DFT results

Tm$_3$CuO$_6$ (space group P$\bar{1}$, #2) by r2SCAN meta-GGA (remark: 4f levels left out) => calculated smallest direct band-gap energy E$_g$,dir 1.26 eV
LaZrZn$_2$ (space group P4/mmm, #123) by r2SCAN meta-GGA => lightness (L*) 78, CIELAB a* 1, CIELAB yellow-blue coordinate b* -7, chroma (C*$_{ab}$) 7